crystal & space group & system & method & remark & principal ¹¹B hyperfine value (smallest in size) [MHz] & principal ¹¹B hyperfine value (middle in size) [MHz] & principal ¹¹B hyperfine value (largest in size) [MHz] & core-polarization part of the isotropic ¹¹B hyperfine coupling [MHz] \\
\hline
h-BN & P63/mmc & Al on B's site next to N on B's site, at the measured lattice, charge +1, spin 1/2, about C1 symmetry, nucleus: B with 3 N at 1.43 to 1.47 Å, 2.48 Å from the atom with the most spin & DFT-HSE06 & in a test radical the isotropic part was over 25% off the all-electron value & -1.45 & -2.76 & -4.25 & -0.54 \\